Simulation summary

At the r2SCAN ΔSCF level, an In atom (neighbours O at 2.01, 2.10, 2.11 and 2.15 Å; nearest metal In at 3.33 Å; 2.13 Å from the defect) at an O vacancy (charge +2; the missing O was bonded to 3 In; nearest metals In at 2.1 Å, In at 2.6 Å, In at 3.4 Å, In at 3.5 Å and In at 3.5 Å) in non-crystalline In-Zn oxide of metal composition In:Zn = 2:1 (remark: not checked against measurements; a learned potential made the glass; without the cell's charged background, about 0.2 eV higher per unit of positive charge) shows an In 3d core-level binding energy shift relative to the In average in the defect-free film of 0.41 eV.

According to HSE06 on r2SCAN geometries, an O atom (bonded to 2 In and 1 Ga; 2.92 Å from the defect) at interstitial H (charge -1; as H on metal; nearest metals In at 1.8 Å, Ga at 2.3 Å, Ga at 2.9 Å, In at 3.0 Å and Ga at 3.2 Å) in non-crystalline In-Ga oxide of metal composition In:Ga = 1:1 (remark: such values missed their lab check; a learned potential made the glass; usually not the lowest form at this charge) has a ¹⁷O quadrupolar coupling constant C_Q of 5.15 MHz.

According to LC-ωPBE-D3(BJ)/SMD//B3LYP-D4, Si–Ge oxidation by H2O2(aq) in SiGe modeled as the SiH(GeH3)(OH)-GeH3 cluster (microsolvated by 3 additional H2O, c(etchant) = 1 mol/L, oxidation in multiple steps) (remark: this method missed its lab check; ωB97M-V's barriers for Ge and SiGe are far above those from measured etch rates) has an activation free energy at 25 °C (largest rise from the reactants or any earlier minimum) of 109.6 kJ/mol and a log10 of the Eyring rate constant per bond (s⁻¹) at 25 °C and 1 M etchant of -6.4.

According to PBEsol ΔSCF on r2SCAN+rVV10 geometries, a Nb atom (in Cl2Nb; bonded to 2 Cl, and to 3 Si of the surface) of reacted NbCl5 (split into Cl2Nb (on Si) and 3 × Cl (on Si)) on p(2×2) asymmetric-dimer reconstruction of clean Si(100) (surface coverage 0.85 nm⁻²) (remark: its lab check passed, but had no case like this; its calibration, in a metal, may not carry over; other products may be lower; less sure, as electrons probably drifted into a level that the hole pulls down; less sure for a transition metal in a compound) has a Nb 3d5/2 core-level binding energy (CLBE, from the surface's pre-adsorption vacuum level, aligned to one measured peak) of 209.23 eV.

At the r2SCAN on r2SCAN+rVV10 geometries level, the reaction In-O + H2O → In-OH + H-O of one molecule with one In-O bond in amorphous InGaZnO4 network (site: one bond selected for low TS energy, length: 2.13 Å, attacked In neighbours: 5 O, leaving O neighbours: 1 Ga + 2 In, angles to the bond at O: 94°, 120°) (remark: not checked against measurements; a learned potential made the glass; other bonds change too; the search is unsure in glasses with a metal) shows an E(pre-reaction complex) − E(empty glass) − E(free molecule) of -0.53 eV.

At the PBEsol (partly with r2SCAN force constants) + T-matrix and Boltzmann transport level, vanadium on the C site in 4H-SiC (4H polytype, quasi-cubic (k) C site, neutral, 3 unpaired electrons, V relaxed off the site, like an interstitial beside a vacancy, 1e20 defects/cm³, 300 K, relaxation-time approximation) (remark: the same calculation in r2SCAN missed its lab check; leaves out scattering by the defect's spin or reorientation; from a small supercell, whose images affect the defect strongly) shows a frequency below which phonons contribute 50% of κL of 2.3 THz and a MFP below which phonons contribute 50% of the lattice thermal conductivity of 1800 nm.

At the rev-vdW-DF2//r2SCAN+rVV10 level, the reaction O-H* + Ru(EtCp)(NC4H4) → O-Ru(NC4H4)* + EtCpH (Ru(EtCp)(NC4H4) = (ethylcyclopentadienyl)(pyrrolyl)ruthenium) on model native oxide of W: a-WO3, 4.1 OH nm⁻² (1.46 nm² of surface per supercell) (remark: not checked against measurements; one patch of a glass that a learned potential made) shows a reaction energy with the products still adsorbed, referenced to the separated reactants of -0.16 eV, an E(separated products) − E(separated reactants) of 1.14 eV and a byproduct desorption energy, E_des of 1.30 eV.

At the HSE06 on r2SCAN+rVV10 geometries level, the 180° domain wall on (010) in polar orthorhombic (Pca21) ZrO2 (with the tetragonal pattern kept and the polar layers in register) (remark: not checked against measurements) shows a domain-wall energy of 282.5 mJ/m² and a barrier for the whole wall to move one step, with oxygen staying in its cation tetrahedron of 11.3 mJ/m².

According to HISS, an O vacancy with added H near the interface of amorphous HfO2 on amorphous InGa3Zn2O8 (1.4 Å into the amorphous InGa3Zn2O8 from interface 1) (remark: one site in one model; shallow levels aren't counted; the passivant doesn't stay bonded at the defect; includes a wider rearrangement of the stack; its depth differs with its charge) has a thermodynamically stable charge state with EF at the valence band maximum of amorphous InGa3Zn2O8 of 3 e and a defect charge state with the Fermi level at the conduction band edge of amorphous InGa3Zn2O8 of 1 e.

At the ωB97X-D3(BJ) level, the ligand-exchange pathway from MoF6 + SiH2Cl2 to MoClF5 + SiH2ClF in the gas phase shows a newly formed Mo–Cl bond distance in product 1 of 2.24 Å, a first-product Mayer bond order for the newly created Mo–Cl bond of 1.19, a Hirshfeld atomic charge of molybdenum in product 1 of 1.06 e, an interatomic distance R(Si-F) of the newly created bond in the second product of 1.59 Å, a MBO(Si–F) for the new bond in the second product of 1.11 and a q_Hirshfeld(Si) in product 2 of 0.44 e.

According to RPBE, vanadium (V, which isn't a vacancy) on Ta's site in Ta (Im-3m) has an on-site magnetic moment of the solute of 0.0 μB and a defect-induced change in total magnetic moment of 0.0 μB.

At the HSE06-D3(BJ)//r2SCAN+rVV10 level, the reaction N-H* + HfCp(NMe2)3 → N-Hf(C5H5)(NMe2)2* + HNMe2 (HfCp(NMe2)3 = (cyclopentadienyl)tris(dimethylamido)hafnium) at a full inhibitor layer of hexafluoroacetylacetone (enol) (bound by Hhfac + NH2* → C5HO2F6* + NH3; 1.7 per nm²) on amorphous Si3N4 film surface with NH2 and NH site densities of 4.3 and 4.3 nm⁻², respectively (1.16 nm² of surface per supercell) (remark: not checked against measurements; its edge-sharing tetrahedra may be unusually reactive; one patch of a glass that a learned potential made; the separated products may be too high; the slab has a lower form) shows an E(separated products) − E(separated reactants) of 0.94 eV.

At the optB88-vdW//rev-vdW-DF2 level, the reaction Rh(CH2CHCH2)3(g) + 21/2 H2(g) → Rh(s) + 9 CH4(g) (remark: this method missed its lab check, putting depositions too far uphill) shows an electronic energy of reaction of -10.36 eV, a Gibbs reaction energy at 200 °C, all gases at 1 bar each of -7.87 eV, a Gibbs reaction energy at 300 °C, all gases at 1 bar each of -7.66 eV and a Gibbs reaction energy at 400 °C, all gases at 1 bar each of -7.41 eV.

According to ωB97X-D3(BJ), the first-order saddle point on the gas-phase ligand-exchange pathway from MoO2F2 + AlH3 to MoH(O)2F + AlH2F (step 2 of 2 on the singlet surface) has an interatomic distance R(Mo-F) for the bond cleaved during the reaction of 2.33 Å, a Mayer bond order (MBO) of the Mo–F bond cleaved during the reaction of 0.20, an interatomic distance R(Al-H) for the bond cleaved during the reaction of 2.33 Å, a Mayer bond order (MBO) of the Al–H bond cleaved during the reaction of 0.09, a r(Mo–H) for the bond made in the reaction of 1.72 Å and a Mayer bond order of the new Mo–H bond made by the reaction of 0.86.

At the rev-vdW-DF2 level, solid Zn(tmeda)Cl2 (molecular solid crystallizing in P21/c, primitive cell containing 4 formula units) shows an average Zn–Cl bond length of 2.230 Å, an average Zn–N bond length of 2.114 Å, a shortest Cl···H contact between neighbouring molecules of 2.70 Å, a nearest H–H distance between neighbouring molecules of 2.25 Å and a shortest Cl···C contact between neighbouring molecules of 3.57 Å.

At the HSE06 on r2SCAN geometries level, an O atom (bonded to 3 In and 1 Ga; 3.48 Å from the defect) at an O vacancy holding two H (charge +2; as one H on metal and a hydroxyl; the missing O was bonded to 1 In and 2 Ga; nearest metals Ga at 1.7 Å, Ga at 2.2 Å, In at 2.4 Å, In at 3.2 Å and Ga at 3.4 Å) in amorphous In-Ga oxide (In:Ga = 3:1) (remark: such values missed their lab check; a learned potential made the glass; includes a lasting rearrangement of the glass) shows a ¹⁷O quadrupolar coupling constant C_Q of 1.97 MHz.

According to rev-vdW-DF2, the reaction 11 Al(C2H5)3(g) + RuF5(g) → RuAl6(s) + 5 Al(C2H5)2F(g) + 23/2 C2H4(g) + 23/2 C2H6(g) (remark: this method missed its lab check, putting depositions too far uphill) has an electronic energy of reaction of -12.23 eV, a Gibbs reaction energy at 200 °C, all gases at 1 bar each of -22.22 eV, a Gibbs reaction energy at 300 °C, all gases at 1 bar each of -24.20 eV and a Gibbs reaction energy at 400 °C, all gases at 1 bar each of -26.10 eV.

According to r2SCAN+rVV10, a gain peak (mostly the O-H stretch of weakly hydrogen-bonded OH bonded to two Al; the lower in wavenumber of 2 such) in the infrared difference spectrum (after less before, reacting groups only, field normal to the surface, 20 cm-1 line width) of the step O-H* + SiMe2(NMe2)2 → O-SiMe2(NMe2)* + HNMe2 on hydroxylated α-Al2O3(0001) (15.3 bridging OH/nm²) (computational cell 1.4 nm² in area) (remark: not checked against measurements; the product may have lower forms) has an increase in infrared intensity per cell (equivalent single line of the same height) of 12 km/mol.

At the r2SCAN+rVV10 level, the etch step (*Si)2(*SiH)GeH + H2O(g) → (*Si)2GeH(OH) + *SiH2 (H2O breaking the Ge-Si dimer bond) on Si0.5Ge0.5(100)-(2×1) with one H per dimer atom (initial first coordination shell of one Ge: H at 1.54 Å and Si at 2.40, 2.41, 2.44 Å, in-plane cell area 1.22 nm²) (remark: this method missed its lab check on barriers; one random arrangement of the alloy) shows a reaction barrier with respect to the adsorbed reactant of 1.59 eV, a transition-state energy vs. reactants at infinite separation of 1.33 eV, an activation barrier in the reverse direction of 1.35 eV and an overall barrier (largest rise from any state to a later one) of 1.59 eV.

According to r2SCAN meta-GGA, the ISF on (111) in a chemically disordered fcc Cu0.25Pd0.75 alloy (local composition same as the bulk alloy (unsegregated)) (remark: rough) has a dilation normal to the fault plane of 0.03 Å.

According to r2SCAN+rVV10//rev-vdW-DF2, CH3(ads) on hex. MoSi2(10-11) (Si-term.) (remark: the same calculation in rev-vdW-DF2 missed its lab check) has a chemisorption or physisorption energy (negative if bound) of -2.46 eV and a formation energy relative to CH4(g) and H2(g) of -0.11 eV.

At the r2SCAN+rVV10 level, Mo_4 cluster on the clean RuO2(110) surface (best structure from the search, no reaction with the substrate) (remark: this method missed its lab check; a much lower form may have been missed; rests on an intact structure that is metastable against reacting with the surface; the slab's magnetism may be an artefact; the flat form isn't level) shows an E_2 + E_2 − EN (adsorbed clusters, N the total number of atoms) of 0.11 eV.

According to GGA-PBEsol, polar orthorhombic (Pca21) Hf0.5Zr0.5O2 with Al on 6.25% of the cation sites and compensating vacancies on 1.56% of the O sites ((001) film, εxx = εyy = -3%, single SQS cell (Hf15Zr15Al2O63)) (remark: not checked against measurements) has a direction-averaged clamped-strain static permittivity of 23.7, an εzz^S (static, z along the film normal) of 28.0, an orientationally averaged ε∞ of 5.25, a κ along the long axis a (static, fixed strain) of 19.7, a strain-clamped static dielectric constant εbb of 23.3 and a static dielectric constant along the polar c axis at fixed strain of 28.0.

According to rev-vdW-DF2//r2SCAN+rVV10, the reaction HfCp2Me2 → Hf(C5H5)2Me* + Me* (HfCp2Me2 = bis(cyclopentadienyl)dimethylhafnium) on bare W(110) (1.13 nm² cell) (remark: not checked against measurements) has a reaction energy with the products still adsorbed, referenced to the separated reactants of -2.73 eV.

According to r2SCAN-D4//ωB97X-D3(BJ), the gas-phase DI channel e⁻ + BFBr → 2e⁻ + BF⁺ + Br (remark: not checked against measurements) has a thermodynamic threshold energy at 0 K of 13.25 eV.

According to RPBE//rev-vdW-DF2, the elementary step CHCHCHC* → CHCHC* + CH* over (Ni,Si)-terminated NiSi(010) indexed with b < a < c (remark: not checked against measurements; the surface itself rearranges) has a reaction energy with each species adsorbed separately of 0.14 eV.

At the r2SCAN+rVV10 level, antipolar orthorhombic (Pbca) Hf0.5Zr0.5O2 with S on 3.12% of the anion sites (no applied stress, one SQS realization with cell contents Hf16Zr16O62S2) shows an average effective coordination number of S of 3.6 and an average bond length lav of S of 2.494 Å.

At the r2SCAN meta-GGA level, a freestanding 0.45-nm-diameter nanowire oriented along the [010] direction of Ru2 Si1 (Pnma, No. 62) (wire stoichiometry Ru3Si2, 5 atoms in the 1D unit cell) (remark: magnetic here, unlike the bulk, perhaps spuriously; a lower magnetic state may have been missed) shows a maximum magnetic moment per atomic site of 1.21 μB, an algebraically smallest magnetic moment on any atom (largest moment defined as positive) of -0.07 μB and a summed site magnetic moments Σm_i per 5-atom cell of 1.45 μB.

At the B3LYP-D4/C-PCM level, the first transition state for NH3-assisted hydrolysis of the Si–O bond in Si(OSiH3)2F-OSiH3 (SiO2 cluster model) in aqueous solution (3 further explicit waters, etchant at 1 mol/L, associative path; at this point: Si-O forms and H transfer) shows a d(Si–O) for the bond to the leaving group of 1.635 Å, an imaginary-mode frequency νi (magnitude) of 138 1/cm, a r(Si–O, forming) of 2.387 Å and an angle between the incoming and leaving groups at the reaction center of 82 °.

At the rev-vdW-DF2 level, the splitting of Al(CH3)ClI* into AlClI* and CH3* on the Al3Ti(110) surface with aluminum as the outermost layer (remark: this method missed its lab check) shows an activation energy (Ea) relative to the adsorbed reactant state of 0.33 eV and a transition-state energy relative to the gas-phase reactant of -1.57 eV.

At the ωB97M-V//ωB97X-D3(BJ) level, the gas-phase dissociation TiCl3(StBu)⁺ → TiCl3⁺ + StBu (remark: not checked against measurements; the ion is at best metastable) shows an energy of dissociation at 0 K of 2.72 eV.

At the HSE06 hybrid DFT level, C on the O site complexed with N on the O site in monoclinic HfO2 (charge +2, spin 1/2, on the O site with 3 Hf at a mean 2.08 Å and the O site with 3 Hf at a mean 2.08 Å, about C1 symmetry, nucleus: O with 4 Hf at 2.07 to 2.31 Å, 4.05 Å from the atom with the most spin) shows a p-orbital spin population in the atom's PAW sphere of 0.010 electrons.